formula  symmetry  system  method  remark  configurational energy (P-42m ordering taken as zero) [meV per atom]
TaAg2LiSe4  P222  -  SevenNet-0 (machine-learned potential)  -  69.44
Al2MgSe4  P-42m  P222 order  B1WC  doubtful: it includes the strain energy of another functional's geometry  0.016